Computed values

crystal; symmetry; system; method; remark; E(2+/3+) - E_VBM [eV]; E_CBM - E(2+/3+) [eV]
monoclinic hafnium oxide; P21/c; P-for-O substitution (P_{O}), O site in a shell of 4 Hf, mean radius 2.20 Å, charge states +3 and +2 with net moments of 0 μB and 1 μB respectively, the +2 state being metastable; HISS; "it has rearranged away from the named sites; one charge is never the lowest (negative U); this method missed its lab check"; 5.17; 1.41